{"formula": "Na2LiAlP2", "sg": "Cmce", "case": "holes", "xc": "HSE06+SOC", "Seebeck coefficient at 900 K (doping 1e+18 per cm³) [μV/K]": 756, "Seebeck coefficient at 900 K (doping 1e+19 per cm³) [μV/K]": 557, "Seebeck coefficient at 900 K (doping 1e+20 per cm³) [μV/K]": 360, "Seebeck coefficient at 900 K (doping 1e+21 per cm³) [μV/K]": 165}
{"formula": "stillwellite-type SrBPO5", "case": "holes", "xc": "HSE06+SOC", "Seebeck coefficient at 900 K (doping 1e+18 per cm³) [μV/K]": 737, "Seebeck coefficient at 900 K (doping 1e+19 per cm³) [μV/K]": 538, "Seebeck coefficient at 900 K (doping 1e+20 per cm³) [μV/K]": 339, "Seebeck coefficient at 900 K (doping 1e+21 per cm³) [μV/K]": 134}
{"formula": "tetragonal VTaO5", "sg": "P4/n, #85", "case": "negative charge carriers (e⁻)", "xc": "HSE06+SOC", "Seebeck coefficient at 900 K (doping 1e+18 per cm³) [μV/K]": -703, "Seebeck coefficient at 900 K (doping 1e+19 per cm³) [μV/K]": -505, "Seebeck coefficient at 900 K (doping 1e+20 per cm³) [μV/K]": -308, "Seebeck coefficient at 900 K (doping 1e+21 per cm³) [μV/K]": -123}
{"formula": "trigonal GaAgBaF6", "sg": "P312, #149", "case": "negative charge carriers (e⁻)", "xc": "HSE06+SOC", "Seebeck coefficient at 900 K (doping 1e+18 per cm³) [μV/K]": -564, "Seebeck coefficient at 900 K (doping 1e+19 per cm³) [μV/K]": -367, "Seebeck coefficient at 900 K (doping 1e+20 per cm³) [μV/K]": -180}
{"formula": "chalcopyrite MgSiN2", "sg": "I-42d, #122", "case": "negative charge carriers (e⁻)", "xc": "r2SCAN+SOC", "Seebeck coefficient at 900 K (doping 1e+18 per cm³) [μV/K]": -526, "Seebeck coefficient at 900 K (doping 1e+19 per cm³) [μV/K]": -329, "Seebeck coefficient at 900 K (doping 1e+20 per cm³) [μV/K]": -148}
{"formula": "K3Nb(O2)4", "sg": "I-42m", "case": "electrons", "xc": "HSE06+SOC", "Seebeck coefficient at 900 K (doping 1e+18 per cm³) [μV/K]": -741, "Seebeck coefficient at 900 K (doping 1e+19 per cm³) [μV/K]": -542, "Seebeck coefficient at 900 K (doping 1e+20 per cm³) [μV/K]": -344, "Seebeck coefficient at 900 K (doping 1e+21 per cm³) [μV/K]": -147}
{"formula": "monoclinic V2Ba2O7", "sg": "C2/m, #12", "case": "holes", "xc": "HSE06+SOC", "Seebeck coefficient at 900 K (doping 1e+18 per cm³) [μV/K]": 830, "Seebeck coefficient at 900 K (doping 1e+19 per cm³) [μV/K]": 632, "Seebeck coefficient at 900 K (doping 1e+20 per cm³) [μV/K]": 434, "Seebeck coefficient at 900 K (doping 1e+21 per cm³) [μV/K]": 239}
{"formula": "AgZnF3", "sg": "R-3c", "case": "holes", "xc": "HSE06+SOC", "remark": "The holes are so heavy that they may hop rather than move in bands, which the calculation assumes", "Seebeck coefficient at 900 K (doping 1e+18 per cm³) [μV/K]": 948, "Seebeck coefficient at 900 K (doping 1e+19 per cm³) [μV/K]": 750, "Seebeck coefficient at 900 K (doping 1e+20 per cm³) [μV/K]": 551, "Seebeck coefficient at 900 K (doping 1e+21 per cm³) [μV/K]": 352}
{"formula": "tetragonal PrOBr", "sg": "P4/nmm, #129", "case": "holes", "xc": "DFT-HSE06", "Seebeck coefficient at 900 K (doping 1e+18 per cm³) [μV/K]": 833, "Seebeck coefficient at 900 K (doping 1e+19 per cm³) [μV/K]": 635, "Seebeck coefficient at 900 K (doping 1e+20 per cm³) [μV/K]": 436, "Seebeck coefficient at 900 K (doping 1e+21 per cm³) [μV/K]": 240}
{"formula": "monoclinic Pd2BaSe4", "sg": "P2_1/m, #11", "case": "negative charge carriers (e⁻)", "xc": "r2SCAN+SOC", "remark": "The undoped crystal's own electrons and holes change the coefficient by 10 μV/K or more up to 10¹⁸ per cm³ at 600 K and up to 10¹⁹ at 900 K, and the second set's often at heavier doping and lower temperature too. Those values hang on the gap, and on giving electrons and holes the same relaxation time. r2SCAN usually makes a gap too narrow. HSE06 gives these bands a gap of 1.09 eV", "Seebeck coefficient at 900 K (doping 1e+18 per cm³) [μV/K]": -285, "Seebeck coefficient at 900 K (doping 1e+19 per cm³) [μV/K]": -359, "Seebeck coefficient at 900 K (doping 1e+20 per cm³) [μV/K]": -203, "Seebeck coefficient at 900 K (doping 1e+21 per cm³) [μV/K]": -57}
{"formula": "tetragonal ordered ZnTe0.5Se0.5", "sg": "I-42d, #122", "case": "holes", "xc": "HSE06+SOC", "Seebeck coefficient at 900 K (doping 1e+18 per cm³) [μV/K]": 640, "Seebeck coefficient at 900 K (doping 1e+19 per cm³) [μV/K]": 443, "Seebeck coefficient at 900 K (doping 1e+20 per cm³) [μV/K]": 252, "Seebeck coefficient at 900 K (doping 1e+21 per cm³) [μV/K]": 102}
{"formula": "orthorhombic InSr3P3", "sg": "Pnma, #62", "case": "holes", "xc": "HSE06+SOC", "Seebeck coefficient at 900 K (doping 1e+18 per cm³) [μV/K]": 658, "Seebeck coefficient at 900 K (doping 1e+19 per cm³) [μV/K]": 462, "Seebeck coefficient at 900 K (doping 1e+20 per cm³) [μV/K]": 272, "Seebeck coefficient at 900 K (doping 1e+21 per cm³) [μV/K]": 128}
{"formula": "cubic AlLiNa2H6", "sg": "Fm-3m, #225", "case": "holes", "xc": "r2SCAN+SOC", "Seebeck coefficient at 900 K (doping 1e+18 per cm³) [μV/K]": 714, "Seebeck coefficient at 900 K (doping 1e+19 per cm³) [μV/K]": 516, "Seebeck coefficient at 900 K (doping 1e+20 per cm³) [μV/K]": 320, "Seebeck coefficient at 900 K (doping 1e+21 per cm³) [μV/K]": 144}
{"formula": "tetragonal TiGeO3", "sg": "I4/m, #87", "case": "negative charge carriers (e⁻)", "xc": "r2SCAN+U+SOC", "Seebeck coefficient at 900 K (doping 1e+18 per cm³) [μV/K]": -656, "Seebeck coefficient at 900 K (doping 1e+19 per cm³) [μV/K]": -458, "Seebeck coefficient at 900 K (doping 1e+20 per cm³) [μV/K]": -262, "Seebeck coefficient at 900 K (doping 1e+21 per cm³) [μV/K]": -76}
{"formula": "tetragonal HoOCl", "sg": "P4/nmm, #129", "case": "negative charge carriers (e⁻)", "xc": "r2SCAN+SOC", "Seebeck coefficient at 900 K (doping 1e+18 per cm³) [μV/K]": -709, "Seebeck coefficient at 900 K (doping 1e+19 per cm³) [μV/K]": -512, "Seebeck coefficient at 900 K (doping 1e+20 per cm³) [μV/K]": -321, "Seebeck coefficient at 900 K (doping 1e+21 per cm³) [μV/K]": -177}
{"formula": "β-ZnP2", "sg": "P2_1/c, #14", "case": "holes", "xc": "r2SCAN+SOC", "remark": "The undoped crystal's own electrons and holes change the coefficient by 10 μV/K or more up to 10¹⁸ per cm³ at 900 K, and the second set's often at heavier doping and lower temperature too. Those values hang on the gap, and on giving electrons and holes the same relaxation time. r2SCAN usually makes a gap too narrow. HSE06 gives these bands a gap of 1.45 eV", "Seebeck coefficient at 900 K (doping 1e+18 per cm³) [μV/K]": 525, "Seebeck coefficient at 900 K (doping 1e+19 per cm³) [μV/K]": 442, "Seebeck coefficient at 900 K (doping 1e+20 per cm³) [μV/K]": 251, "Seebeck coefficient at 900 K (doping 1e+21 per cm³) [μV/K]": 92}
{"formula": "rhombohedral BaZnC2O6", "sg": "R-3, #148", "case": "negative charge carriers (e⁻)", "xc": "HSE06+SOC", "Seebeck coefficient at 900 K (doping 1e+18 per cm³) [μV/K]": -611, "Seebeck coefficient at 900 K (doping 1e+19 per cm³) [μV/K]": -414, "Seebeck coefficient at 900 K (doping 1e+20 per cm³) [μV/K]": -223, "Seebeck coefficient at 900 K (doping 1e+21 per cm³) [μV/K]": -76}
{"formula": "monoclinic Nb2P4O15", "sg": "P2_1, #4", "case": "negative charge carriers (e⁻)", "xc": "r2SCAN+SOC", "remark": "The electrons are so heavy that they may hop rather than move in bands, which the calculation assumes", "Seebeck coefficient at 900 K (doping 1e+18 per cm³) [μV/K]": -736, "Seebeck coefficient at 900 K (doping 1e+19 per cm³) [μV/K]": -537, "Seebeck coefficient at 900 K (doping 1e+20 per cm³) [μV/K]": -338, "Seebeck coefficient at 900 K (doping 1e+21 per cm³) [μV/K]": -133}
{"formula": "tetragonal ordered Mg0.5Cd0.5GeAs2", "sg": "I-4, #82", "case": "holes", "xc": "HSE06+SOC", "Seebeck coefficient at 900 K (doping 1e+18 per cm³) [μV/K]": 630, "Seebeck coefficient at 900 K (doping 1e+19 per cm³) [μV/K]": 435, "Seebeck coefficient at 900 K (doping 1e+20 per cm³) [μV/K]": 254, "Seebeck coefficient at 900 K (doping 1e+21 per cm³) [μV/K]": 112}
{"formula": "trigonal MgAs2O6", "sg": "P-31m, #162", "case": "holes", "xc": "r2SCAN+SOC", "Seebeck coefficient at 900 K (doping 1e+18 per cm³) [μV/K]": 917, "Seebeck coefficient at 900 K (doping 1e+19 per cm³) [μV/K]": 719, "Seebeck coefficient at 900 K (doping 1e+20 per cm³) [μV/K]": 520, "Seebeck coefficient at 900 K (doping 1e+21 per cm³) [μV/K]": 322}
{"formula": "orthorhombic LaOSe", "sg": "Cmce, #64", "case": "holes", "xc": "HSE06+SOC", "Seebeck coefficient at 900 K (doping 1e+18 per cm³) [μV/K]": 606, "Seebeck coefficient at 900 K (doping 1e+19 per cm³) [μV/K]": 414, "Seebeck coefficient at 900 K (doping 1e+20 per cm³) [μV/K]": 216, "Seebeck coefficient at 900 K (doping 1e+21 per cm³) [μV/K]": 46}
{"formula": "cubic CrAg3O4F", "sg": "P-43m, #215", "case": "holes", "xc": "HSE06+SOC", "Seebeck coefficient at 900 K (doping 1e+18 per cm³) [μV/K]": 766, "Seebeck coefficient at 900 K (doping 1e+19 per cm³) [μV/K]": 568, "Seebeck coefficient at 900 K (doping 1e+20 per cm³) [μV/K]": 370, "Seebeck coefficient at 900 K (doping 1e+21 per cm³) [μV/K]": 180}
{"formula": "trigonal Ta2CdBa3O9", "sg": "P-3m1, #164", "case": "negative charge carriers (e⁻)", "xc": "HSE06+SOC", "Seebeck coefficient at 900 K (doping 1e+18 per cm³) [μV/K]": -737, "Seebeck coefficient at 900 K (doping 1e+19 per cm³) [μV/K]": -540, "Seebeck coefficient at 900 K (doping 1e+20 per cm³) [μV/K]": -347, "Seebeck coefficient at 900 K (doping 1e+21 per cm³) [μV/K]": -181}
{"formula": "AgB4O6F", "sg": "C2", "case": "holes", "xc": "HSE06+SOC", "remark": "The holes are so heavy that they may hop rather than move in bands, which the calculation assumes", "Seebeck coefficient at 900 K (doping 1e+18 per cm³) [μV/K]": 845, "Seebeck coefficient at 900 K (doping 1e+19 per cm³) [μV/K]": 647, "Seebeck coefficient at 900 K (doping 1e+20 per cm³) [μV/K]": 448, "Seebeck coefficient at 900 K (doping 1e+21 per cm³) [μV/K]": 246}